## Heusler GaVMn2
rVV10 results
ΔHf: -0.2 eV per atom